DFT results

## CSi (P63mc, #186), wurtzite structure, in shear on (0001) along [1-100], other stresses relaxed
RPBE results
remark: not checked against measurements
engineering shear strain at peak shear stress: 31.5 %

## Ni2Si (Pnma, #62), Co2Si-type structure, axes b < a < c, in shear on (010) along [001], other stresses relaxed
r²SCAN results
remark: not checked against measurements
engineering shear strain at peak shear stress: 17.5 %

## HfS2 (P-3m1, #164), 1T polytype, in shear on (0001) along [1-100], other stresses relaxed
rev-vdW-DF2 results
remark: not checked against measurements; the indices depend on the axes' setting, which may be turned 180° about c from the usual one
engineering shear strain at peak shear stress: 8.8 %

## TiAl (P4/mmm), L10 structure, in shear on (110) along [1-10], other stresses relaxed
r²SCAN results
remark: not checked against measurements; run without spin, though a magnetic state lies lower at the highest stress
engineering shear strain at peak shear stress: 22.5 %

## Ru (Fm-3m, #225), in shear on (001) along [110], other stresses relaxed
r²SCAN results
remark: not checked against measurements; in r2SCAN an instability sets in before the peak
engineering shear strain at peak shear stress: 21 %

## Ge (Fd-3m, #227), periodically ordered alloy containing 1 Ti_Ge per 16 Ge lattice sites, neutral Ge15Ti cell of symmetry F-43m, in shear on (111) along [11-2], other stresses relaxed
PBEsol results
remark: not checked against measurements; the structure may change to another form before the highest stress; the unstrained cell is only metastable, so the peak may mark the guest's rearrangement and not the crystal's failure; earlier instabilities weren't tested
engineering shear strain at peak shear stress: 28 %
relative change in ideal shear strength τ_max vs. the pure host: -29.0 %

## Rh2Si (Pnma, #62), Co2Si-type structure, axes b < a < c, in shear on (010) along [100], other stresses relaxed
RPBE results
remark: not checked against measurements
engineering shear strain at peak shear stress: 14 %

## Si2Ta (P6222, #180), C40 structure, in shear on (0001) along [-12-10], other stresses relaxed
r²SCAN results
remark: not checked against measurements
engineering shear strain at peak shear stress: 20.5 %

## Cu6Sn5 (C2/c, #15), η′-phase structure, axes b < c < a, β = 98°, in shear on (110) along [-110], other stresses relaxed
RPBE results
remark: not checked against measurements; earlier instabilities weren't tested
engineering shear strain at peak shear stress: 19.2 %

## PtSi (Pnma, #62), MnP-type structure, axes b < a < c, in shear on (010) along [100], other stresses relaxed
PBEsol results
remark: not checked against measurements; in r2SCAN the structure is unstable, or nearly so, even before it's strained; another distortion may set in much earlier; earlier instabilities weren't tested
engineering shear strain at peak shear stress: 29.8 %